Simulation summary

Compound, Space group, System, Functional, Remark, Hf-177 isotropic HFCC [MHz], Dipolar ¹⁷⁷Hf hyperfine coupling constant T (A∥ = a_iso + 2T) [MHz]
Hf1 O2, Pca2_1, "hydrogen–yttrium defect pair (H_{i}–Y_{Hf}), charge +1, spin 1/2, about C1 symmetry, nucleus: Hf with 7 O at 2.05 to 2.22 Å, 2.15 Å from the atom with the most spin", DD-PBE0 on HSE06 geometries, the electron may be partly the host's own; the isotropic part lacks core polarization, -20.7, 0.68
Hf1 O4 Zr1, Pc, "nitrogen–aluminum defect pair (N_{O}–Al_{Hf}), polar orthorhombic phase, Hf and Zr in alternate (001) planes, charge -1, spin 1/2, on the O site with 2 Hf and 1 Zr at a mean 2.11 Å, about C1 symmetry, nucleus: Hf with 6 O at 2.02 to 2.32 Å and 1 N at 2.23 Å, 2.23 Å from the atom with the most spin", r2SCAN on HSE06 geometries, this charge is never the stable one; the isotropic part lacks core polarization, -22.0, -0.70